Compound  Symmetry  Case  Functional  Remark  Electron affinity (EA) [eV]  experiment
HfSSe  P3m1  two-dimensional crystal, 3 monolayers  HSE06  doubtful  4.82  -
WSSe  P-3m1  two-dimensional crystal, 1 ML  r2SCAN  doubtful  4.00  -
In12TeSe10S  -  sheet  LAK  doubtful  3.77  -
Al5PAs4  I-4m2  (100) surface, 6.0 Å film  PBEsol  -  5.18  -
M'-YTaO4 (010)  P2/c  5.5 Å thick film  PBE  -  2.93  -
KLaTi2O6 (100)  I-42m  5.5 Å thick film  r2SCAN  -  1.75  -
AgGaSeTe (010)  Cc  8.6 Å thick film  vdW-DF-cx  -  3.87  -
AlP  -  (110)-cut slab, around 10 Å in thickness  HSE06@PBE  -  4.52  -
SnSeS (110)  Imma  8.1 Å thick film  PBE+D3(BJ)  -  5.16  -
AsSbSTe2 (010)  C2/m  8.1 Å thick film  PBE  -  3.89  -
Cs2O (11-20)  R-3m  6.4 Å thick film  LDA  -  1.97  Cs2O (R-3m): electron affinity = 0.6 eV (n-type)
Ge5Si (100)  I-4m2  hydrogen-terminated film, 6.1 Å thick  PBE0@PBE  -  2.75  -